Simulation summary

NbMoPd (space group P4/nmm)
functional: rMS-RPBEl
average volume per atom: 16.1 A^3/atom

Y2In2SeS5 (space group Cm, #8)
functional: HSE06+D3(BJ)
average volume per atom: 24.8 A^3/atom